Calculated properties

the reaction HfCp2* + H* → Hf(Cp)* + CpH* on Hf/N-terminated HfN(100) was studied in r²SCAN+rVV10//rev-vdW-DF2 (remark: this method puts whole depositions too far uphill), where its reaction energy with each species adsorbed separately equals 0.76 eV.
Within rev-vdW-DF2//r²SCAN+rVV10, the reaction O-H* + SiH3(NiPr2) → O-SiH3* + HNiPr2 (first ligand exchange) on hydroxylated HfO<sub>2</sub>(001) of the monoclinic phase, with 7.6 bridging OH groups per nm² (1.06 nm² supercell) (remark: not checked against measurements) is found to have an initial-state adsorption energy ΔE<sub>ads</sub> (negative if energetically favourable) of -0.86 eV and a final-state energy with the by-product desorbed, referenced to the isolated reactants (best site found) of -0.87 eV.
a free-standing Hf<sub>0.5</sub>Zr<sub>0.5</sub>O<sub>2</sub> slab (parent phase: polar orthorhombic Pca21, orientation: (101), cation layers: 6) (polar along c, Hf and Zr ordered in alternate layers, positive face with 3 adsorbed H<sub>2</sub>O minus 1 H⁺, negative face with 3 adsorbed H<sub>2</sub>O plus 1 H⁺, all per 37 Å²) was studied in HSE06 on r²SCAN+rVV10 geometries (remark: not checked against measurements; the bare film is only metastable; sensitive to the arrangement of H), where its ΔIP vs. bare film (bulk VBM reference, mean of both surfaces) equals -0.83 eV.
The reaction Si-O + NH3 → Si-NH2 + H-O of one molecule with one Si-O bond in ZrSiO<sub>4</sub> with an amorphous structure (mean of representative bonds, n = 3) was studied in rev-vdW-DF2 on r²SCAN+rVV10 geometries (remark: barely checked against measurements; a learned potential made the glass; probably about 0.2 eV too low, to judge by coupled cluster on molecules; the search is unsure in glasses with a metal; includes the molecule's move from another atom, where it may react more easily; at some sites a higher saddle may lie on the way), where its energy barrier relative to the most stable pre-reaction complex at the bond equals 2.61 eV.
Si on P's site in zinc-blende GaP [F-43m] (charge 0, spin 1/2, about Cs symmetry, nucleus: P with 4 Ga at 2.34 to 2.37 Å, 3.91 Å from the atom with the most spin) was studied in r²SCAN on HSE06 geometries (remark: probably depends on the cell's size; sensitive to the k-mesh; the isotropic part lacks core polarization), where its A<sub>iso</sub>(³¹P) equals 12.3 MHz and its b(³¹P) (A∥ = a + 2b) equals 10.4 MHz.
Within RPBE, N at the Σ3 (111)[1-10] STGB in bcc W (solute coverage 1.44 atoms/nm²) (remark: the same calculation in r2SCAN missed its lab check) is found to have a most negative segregation energy among the sites, from the most stable site in bulk W (negative = attractive) of -2.97 eV.
Within DD-PBE0 on r²SCAN geometries, a single interstitial Mo atom in a-ZrSiO<sub>4</sub> (E<sub>F</sub> = E<sub>g</sub>/2 above the VBM) (remark: not checked against measurements; a learned potential made the glass; a higher charge may be more stable) is found to have a lowest-energy charge state of 3 e.
An O atom (bonded to Mo, and to Ir of the surface) of intact adsorbed MoOCl4 on O-covered Ir(111) (0.25 ML, fcc sites, 2×2) (coverage = 0.98/nm2) was studied in r²SCAN+rVV10 (remark: at best metastable, as a reacted form is lower), where its r(O-Mo) equals 1.75 Å, its interatomic distance of the O-Ir bond (adsorbate to substrate) equals 2.13 Å and its vertical offset Δz from the highest non-H atom of the pre-adsorption surface equals 0.9 Å.
The band of the skeletal bend at CH bonded to two C and Hf (mixed with the bend of CH bonded to two C and Hf; skeletal bend at Hf bonded to 11 C and O; the higher in wavenumber of 2 such; 4 modes per cell) at the reacting site after the step O-H* + HfCp2Me2 → O-Hf(C5H5)2Me* + CH4 on α-cristobalite SiO2(101) with 4.9 single silanols per nm² (1.6 nm² cell) was studied in r²SCAN+rVV10 (remark: such values missed their lab check in r2SCAN+rVV10; the product may have lower forms), where its intensity-weighted average harmonic wavenumber equals 859 cm⁻¹ and its ν̃_harm with H replaced by ²H equals 797 cm⁻¹.
An O atom (bonded to 3 Ga; 3.94 Å from the defect) at interstitial H (charge -1; as a hydroxyl; nearest metals Ga at 2.4 Å, Ga at 2.6 Å, Ga at 3.0 Å, Ga at 3.4 Å and Ga at 3.4 Å) in glassy Ga<sub>2</sub>O<sub>3</sub> was studied in r2SCAN (remark: not checked against measurements; a learned potential made the glass; metals trap two of the electrons; includes a lasting rearrangement of the glass; without the cell's charged background, about 0.2 eV higher per unit of positive charge; with the core hole its sign may differ), where its initial-state O 1s core-level binding energy shift relative to the O average in the defect-free film equals 0.60 eV and its initial-state O 1s core-level binding energy shift relative to the same atom in the defect-free structure equals 0.21 eV.
A Ga atom (neighbours O at 1.84, 1.84 and 1.87 Å; H at 1.55 Å; nearest metal Ga at 2.78 Å; 1.55 Å from the defect) at an O vacancy holding two H (charge 0; as two H on metals; the missing O was bonded to 3 Ga; nearest metals Ga at 1.7 Å, Ga at 1.9 Å, Ga at 2.3 Å, Ga at 3.3 Å and Ga at 3.4 Å) in amorphous Ga-Zn-O with Ga:Zn = 5:1 was studied in r²SCAN ΔSCF (remark: not checked against measurements; a learned potential made the glass), where its Ga 2p core-level shift (CLS) from the mean Ga binding energy in the pristine film equals -0.10 eV.
SiH<sub>2</sub>CH<sub>3</sub> on Si-terminated Mo<sub>3</sub>Si(110) with 11.1 C atoms per nm² preadsorbed (surface cell area 1.35 nm²) was studied in r²SCAN+rVV10//rev-vdW-DF2 (remark: the same calculation in rev-vdW-DF2 missed its lab check on clean surfaces; the surface itself rearranges; the layer rearranges into a lower form than its reference; may include a further rebuilding of the surface), where its formation energy relative to CH<sub>4</sub>(g), SiH<sub>4</sub>(g) and H<sub>2</sub>(g) equals -0.58 eV and its ΔE<sub>ads</sub> relative to the clean surface (positive = weaker adsorption) equals 0.61 eV.
Within HSE06, a vacancy of Te in ZnTe [F-43m] (net spin 1 μB at charge +1 and 0 μB at charge 0) (remark: one charge is never the lowest (negative U); one vibration describes it poorly; from an extrapolated curve; such barriers missed their lab check, and real ones can be far lower) is found to have a Marcus activation energy for electron capture by the defect in charge state +1 of 0.10 eV, a classical thermal barrier for hole capture from the 1D configuration-coordinate model, starting charge state 0 of 0.04 eV and a Marcus barrier for hole capture in charge state 0 of 0.05 eV.
Within LDA, polar orthorhombic (Pca21) HfO2 with Er on 6.25% of the cation sites and compensating vacancies on 1.56% of the O sites ((001) film at +2% biaxial strain, one quasi-random Hf30Er2O63 cell, uniform polarization reversal with oxygen crossing the cation planes, through Pbcm) (remark: the same calculation in r2SCAN+rVV10 missed its lab check; real films switch at far lower fields) is found to have an intrinsic coercive field from max. dE/dP along the path, forward switching of 17.8 MV/cm and an intrinsic coercive field from max. dE/dP along the path, backward switching of 17.1 MV/cm.
Within binary-encounter-Bethe (BEB) theory on G0W0 levels//ωB97X-D3(BJ), gaseous CH2(SiMe3)2 (name: bis(trimethylsilyl)methane) (remark: not checked against measurements) is found to have a total cross section for ionization by electron impact at 10 eV of 0.00206 Å², a total cross section for ionization by electron impact at 12 eV of 0.922 Å², a total cross section for ionization by electron impact at 15 eV of 3.94 Å², a total cross section for ionization by electron impact at 20 eV of 11.3 Å², a total cross section for ionization by electron impact at 30 eV of 21.2 Å² and a total cross section for ionization by electron impact at 50 eV of 28.5 Å².
An In atom (bonded to 5 O; 3.50 Å from the defect) at an O vacancy holding one H (charge -1; as H on metal; the missing O was bonded to 4 In; nearest metals In at 1.9 Å, In at 1.9 Å, In at 2.2 Å, In at 2.7 Å and In at 3.9 Å) in amorphous multicomponent oxide with In, Ga and Zn cations in a mole ratio of 4:1:1 was studied in r2SCAN (remark: not checked against measurements; a learned potential made the glass; it may ionize in a larger cell; metals trap two of the electrons, and in HSE06 such forms are almost never as stable as charge +1; without the cell's charged background, about 0.2 eV higher per unit of positive charge; with the core hole its sign may differ), where its initial-state In 1s core-level binding energy shift relative to the In average in the defect-free film equals -0.12 eV and its initial-state In 1s core-level binding energy shift relative to the same atom in the defect-free structure equals 0.04 eV.
Within PBE0-D3(BJ) on r²SCAN+rVV10 geometries, the reaction Te-O + HF → Te-F + H-O of one molecule with one Te-O bond in TeO<sub>2</sub> with an amorphous structure (search over bonds of this kind, lowest result) (remark: barely checked against measurements; a learned potential made the glass; probably about 0.2 eV too low, to judge by coupled cluster on molecules; the molecule may have easier ways to react) is found to have a transition state energy E<sub>TS</sub> (referenced to the free gas and pristine glass) of -0.14 eV.
Within ωB97M-V//r²SCAN+rVV10, the etch reaction CuCl(s) + N2H4(g) → CuCl(N2H4)(g) of CuCl (bulk) [F-43m] (remark: only r2SCAN+rVV10 has a lab check's verdict) is found to have a ΔE<sub>rxn</sub> per atom removed (overall reaction) of 0.62 eV.
The (Al<sub>Y</sub>–N<sub>O</sub>) defect complex in cubic Y<sub>2</sub>O<sub>3</sub> [Ia-3] (charge +2, spin 1/2, on the Y site with 6 O at a mean 2.28 Å, about C1 symmetry, nucleus: O with 1 Al at 1.81 Å and 3 Y at 2.30 to 2.45 Å, 2.73 Å from the atom with the most spin) was studied in r²SCAN on HSE06 geometries (remark: in a test radical the isotropic part was over 25% off the all-electron value), where its isotropic ¹⁷O hyperfine constant A<sub>iso</sub> equals -4.98 MHz and its axial component of the ¹⁷O hyperfine tensor, (A∥ − A<sub>iso</sub>)/2 equals -2.80 MHz.
Within DD-PBE0, Si self-diffusion along the Σ11 (113)[1-10] symmetric tilt grain boundary in diamond-cubic Si (charge 0) (remark: not checked against measurements; not relaxed in its magnetic state) is found to have an E<sub>vf</sub> of Si of 3.17 eV.
Within G0W0 from r²SCAN + r²SCAN relaxation energies, a Si<sub>P</sub> center in Al<sub>3</sub>InP<sub>4</sub> [P-43m] (ordered alloy) (remark: the host's gap may be too narrow; not converged with the cell's size; not checked against measurements) is found to have a donor level (+1/0) above E<sub>v</sub> of 0.34 eV and an acceptor level (0/−1) above E<sub>v</sub> of 0.80 eV.
The (Al<sub>Zn</sub>–Cu<sub>Zn</sub>) defect complex in wurtzite ZnO (charge 0, atom: Al with 4 O at 1.75 to 1.80 Å, part of the defect) was studied in PBEsol ΔSCF on r²SCAN geometries (remark: such values missed their lab check, which had only other elements), where its Al 2p BE shift referenced to the aluminum-on-zinc defect with charge +1 equals -0.58 eV.
gaseous Hf(GeH3)(NMe2)3 (name: tris(dimethylamido)(germyl)hafnium) was studied in ωB97X-D3(BJ), where its hafnium–germanium distance equals 2.746 Å, its r(Hf-N) (center to ligand) equals 2.022 Å, its Ge–Hf–N interatomic angle equals 106 degrees and its N-Hf-N bond angle equals 113 degrees.
polar orthorhombic (Pca21) HfO2 with Al on 12.5% of the cation sites and W on 6.25% of the cation sites (stress-free, one quasi-random Hf26Al4W2O64 cell) was studied in HSE06 on r²SCAN+rVV10 geometries (remark: not checked against measurements), where its calculated bandgap (counting any defect levels) equals 3.8 eV.